Computed values

formula & symmetry & system & theory & result \\
\hline
triclinic PbLiP$_3$O$_9$ & P-1, #2 & 300 K & r2SCAN meta-GGA & median lifetime (heat carriers along the best direction) 2.7 ps \\
KCr(SO4)2 & P-3 & at 300 K & r²SCAN+U & median lifetime (heat carriers along the worst direction) 3.0 ps \\
monoclinic BaPdP$_2$O$_8$ & C2/m, #12 & 300 K & r2SCAN meta-GGA & median lifetime (heat carriers along the best direction) 1.3 ps \\
alpha-SnO & P4/nmm & at 300 K & r²SCAN+rVV10 & median lifetime (heat carriers along the worst direction) 33 ps \\
monoclinic copper(II) hydrogen selenite (Cu(HSeO$_3$)$_2$) & P2$_1$/c, #14 & 300 K & r²SCAN+rVV10 & median lifetime (heat carriers along the worst direction) 12 ps \\
CsV(SO4)2 & P-3 & at 600 K & r²SCAN+U & median lifetime (heat carriers) 0.84 ps \\
Sc2(SeO3)3 & P63/m & at 300 K & r2SCAN meta-GGA & median lifetime (heat carriers along the worst direction) 9.5 ps \\
trigonal Ce$_2$CN$_4$ & P-3m1, #164 & 300 K & r2SCAN meta-GGA & median lifetime (heat carriers along the worst direction) 19 ps \\
orthorhombic potassium silver carbonate (KAgCO$_3$) & Ibca, #73 & 300 K & r2SCAN meta-GGA & median lifetime (heat carriers) 5.5 ps \\
orthorhombic CoCaSi$_4$O$_{10}$ & Ccce, #68 & 300 K & r²SCAN+U & median lifetime (heat carriers along the best direction) 0.84 ps \\
monoclinic bismuth metaphosphate (BiP$_3$O$_9$) & P2$_1$/c, #14 & 600 K & r2SCAN meta-GGA & median lifetime (heat carriers) 2.8 ps \\
CsFeMo2O8 & P-3 & at 300 K & r²SCAN+U & median lifetime (heat carriers along the worst direction) 4.2 ps \\
serrabrancaite (MnPO$_4$·H$_2$O) & - & 300 K & r²SCAN+U & median lifetime (heat carriers) 6.5 ps \\
orthorhombic caesium metavanadate (CsVO$_3$) & Pbcm, #57 & 300 K & r2SCAN meta-GGA & median lifetime (heat carriers along the best direction) 0.89 ps \\
trigonal PdNa$_2$C$_2$ & P-3m1, #164 & 300 K & r2SCAN meta-GGA & median lifetime (heat carriers along the worst direction) 9.5 ps \\
monoclinic AgPdS$_2$O$_8$ & C2/m, #12 & 300 K & r2SCAN meta-GGA & median lifetime (heat carriers along the best direction) 1.5 ps \\